Computed values

compound; case; theory; remark; result
Rh substituting for one Si atom at a depth of 1.9 Å in Si-terminated TaSi2(10-12); -; r2SCAN+rVV10 on rescaled rev-vdW-DF2 geometries; the same calculation in rev-vdW-DF2 missed its lab check on pure metals; "substitution energy (Rh taken from solid Rh, Si returned to solid Si) 0.83 eV; segregation energy (from the like site 4.2 Å deep, negative if this site is favored) -0.43 eV"
single Sc_Si defect in the first atomic layer of Ni/Si-terminated NiSi(010); axes b < a < c; r2SCAN+rVV10 on rescaled rev-vdW-DF2 geometries; the same calculation in rev-vdW-DF2 missed its lab check on pure metals; "substitution energy (Sc taken from solid Sc, Si returned to solid Si) -1.11 eV; segregation energy (from the like site 5.0 Å deep, negative if this site is favored) -1.46 eV"
single H-for-Al substitution 2.2 Å under the mixed Al–Rh termination of RhAl(110); H sits at the side of the vacancy, whose formation is included; r2SCAN+rVV10 on rescaled rev-vdW-DF2 geometries; the same calculation in rev-vdW-DF2 missed its lab check on pure metals; "substitution energy (H taken from gaseous ½ H2, Al returned to solid Al) 2.97 eV; segregation energy (from the like site 4.3 Å deep, negative if this site is favored) -0.02 eV"
Sn in place of one Ti atom 1.0 Å below the Si-terminated C49-TiSi2(021) surface; axes a < c < b, Sn relaxes off the site; BEEF-vdW on rescaled rev-vdW-DF2 geometries; "the same calculation in rev-vdW-DF2 missed its lab check on pure metals; the real surface would probably be partly covered by its own adatoms; metastable, as the impurity lies lower away from the site"; substitution energy (Sn taken from solid α-Sn, Ti returned to solid Ti) 2.15 eV
Ga in place of one N atom 4.8 Å below the N-terminated ε-TaN(10-11) surface; -; BEEF-vdW on rescaled rev-vdW-DF2 geometries; the same calculation in rev-vdW-DF2 missed its lab check on pure metals; substitution energy (Ga taken from gaseous GaH3 minus 3/2 H2, N returned to gaseous NH3 minus 3/2 H2) 5.62 eV